With HSE06 hybrid DFT, we obtain for a gold atom occupying a silicon lattice site in 4H-SiC (4H polytype, charge +1, spin 1, on the hexagonal site of Si, about Cs symmetry, nucleus: Au with 4 C at 2.09 to 2.14 Å, part of the defect, 2.14 Å from the atom with the most spin) (remark: transition-metal guests' couplings missed their lab check; the ground state is unsure; the orbital term is left out, and may be large) a principal component of the ¹⁹⁷Au HFC tensor with the smallest absolute value of -64.0 MHz, a middle-magnitude ¹⁹⁷Au hyperfine A-tensor eigenvalue of -72.5 MHz, an A(¹⁹⁷Au) principal value (largest in magnitude) of -99.3 MHz and a ¹⁹⁷Au isotropic hyperfine coupling from core spin polarization of -15.2 MHz.